r2SCAN predicts that CaO in P63/mmc has a m_n* parallel to the (001) plane of 0.75 m_0 and an electron mass parallel to the c-axis of 0.61 m_0. Measurements on CaO (phase not stated) find an electron mass of 0.5 m_e (700 K, Hall mobility) and an electron mass of 0.68 m_e (700 to 800 K, polaron, Hall mobility).

r2SCAN predicts that PbLaO2Cl in P21/m has an electron mass parallel to the b-axis of 0.62 m_0, an electron effective mass along a direction 4° from [001] of 0.87 m_0 and a conduction-band effective mass 4° off the bc-plane normal of 4.4 m_0.

r2SCAN+U+rVV10 predicts that NaWCl6 in C2/c has an electron mass parallel to the b-axis of 1.6 m_0 and a m_e*[100] of 1.7 m_0.

r2SCAN+rVV10 gives BaYAgTe3 in C2/m an electron mass parallel to the b-axis of 0.30 m_0, an electron mass parallel to the c-axis of 0.31 m_0 and an effective electron mass along a* of 0.84 m_0.

r2SCAN+rVV10 predicts that BeNH in P4/nmm has a m_n* parallel to the (001) plane of 0.46 m_0 and an electron mass parallel to the c-axis of 0.68 m_0.

r2SCAN predicts that Wadsley–Roth Nb9VO25 has a m_n* parallel to the (001) plane of 9.0 m_0 and an electron mass parallel to the c-axis of 0.64 m_0.

r2SCAN+rVV10 gives K3Nd(C2O4)3·3H2O in P-1 an effective mass of electrons at an angle of 9° to [10−1] of 28 m_0 and an effective electron mass m*_e (∥ [101]) of 29 m_0.

r2SCAN+rVV10 predicts that RbGeH2 in C2 has an electron effective mass along a direction 2° from [001] of 0.34 m_0, an electron mass parallel to the b-axis of 0.45 m_0 and a conduction-band effective mass 2° off the bc-plane normal of 0.57 m_0.